We ran r2SCAN meta-GGA on CaMgGe2 (Cmmm) and found that its atomic volume is 23.1 Å³ per atom.
When FeIr₃ (I-43m, cubic) is calculated with r2SCAN meta-GGA, the incompressibility is 300 GPa.
We ran r²SCAN+U on MnFeF₆ (C2/c, monoclinic) and found that its incompressibility is 26 GPa.
We ran HSE06 hybrid DFT on LiMn₆O₁₂ (P2/m, monoclinic) and found that its atomic volume is 9.1 Å³ per atom.
When Li₂Y₂FeS₅ (I4/mmm, tetragonal) is calculated with r2SCAN meta-GGA, the magnetization M is 0.00 μB per atom.
When BiAuSc₂O₆ (P1, triclinic) is calculated with r²SCAN+rVV10, the atomic volume is 12.6 Å³ per atom.
When BiMg₂Se₃F (R-3, rhombohedral) is calculated with r²SCAN+rVV10, the formation energy is -1.57 eV atom⁻¹.
When the (010) surface of Rb₃SbTe₄ (Pnma, orthorhombic) is calculated with r²SCAN+rVV10, the ionization potential (IP) is 4.21 eV.
When ScZn₄Ge₂ (Pnma, orthorhombic) is calculated with r2SCAN meta-GGA, the atomic volume is 17.1 Å³ per atom.
We ran r²SCAN+rVV10 on the (001) surface of ScCd2Sn (P4/mmm) and found that its specific surface energy is 0.97 J/m^2.
When BaSb₂Te₄ (Pnma, orthorhombic) (NSP calculation) is calculated with HSEsol, the atomic volume is 34.1 Å³ per atom.
We ran HSE06 hybrid DFT on Cd₃BeTe₄ (Cmc2₁, orthorhombic) and found that its magnetization M is 0.00 μB per atom.
We ran r2SCAN meta-GGA on W5Ga (P4/nmm) (no spin) and found that its formation energy is 0.05 eV atom⁻¹.
We ran r²SCAN+U+rVV10 on LaVF₇ (P2₁/c, monoclinic) and found that its computed VBM–CBM gap is 1.45 eV.
When V6ZnSn (Pm-3) is calculated with r2SCAN meta-GGA, the formation energy is -0.06 eV atom⁻¹.
When Au2Hf2O5 (P21/c) is calculated with r2SCAN meta-GGA, the atomic volume is 12.8 Å³ per atom.